Calculated properties

Compound & Case & Functional & Remark & Result \\
\hline
freestanding (110)-oriented monoclinic Hf$_{0.5}$Zr$_{0.5}$O$_2$ (P21/c) thin film with a thickness of 8 cation layers & strained -1.5% along both in-plane axes, Hf and Zr on alternating atomic planes, nothing adsorbed & r2SCAN+rVV10 & not checked against measurements & mean cation q$_{Bader}$ (cation layer 7 from the higher-E$_{vac}$ face) 2.64 e; mean cation q$_{Bader}$ (cation layer 8 from the higher-E$_{vac}$ face) 2.58 e \\
unsupported (100) nanosheet comprising 7 cationic layers of antipolar Pbca-HfO$_2$ & indexing cell: 10.0 × 5.2 × 5.0 Å, adsorbates: none & r2SCAN+rVV10 & not checked against measurements & mean cation q$_{Bader}$ (cation layer 7 from the higher-E$_{vac}$ face) 2.59 e \\